DFT results

With GGA-PBEsol, we obtain for the band of the bend of OH bonded to Si (mixed with the Si-O stretch of OH bonded to Si; motion of the slab's own bonds; one mode per cell) at the reacting site after the step O-H* + SiCl4 → O-SiCl3* + HCl on amorphous SiO2 with a surface OH density of 4.1 nm⁻² (supercell cross-section 1.5 nm²) (remark: such values missed their lab check in r2SCAN+rVV10; one small patch, and a learned potential made the glass; the product may have lower forms; less sure, as it couples to atoms that were held) a ν̃_harm of 934 cm-1.
Calculations on the (Ga_Si + H_i) complex in silicon (charge 0, Cs symmetry, local vibrational mode: the highest of 2, mainly a stretch of Si-H) with RPBE at r2SCAN's lattice (remark: rough, as the stretch pulls hard on its neighbours) yield an ω_harm (64-site cell, 1 k-point) of 2103 cm-1.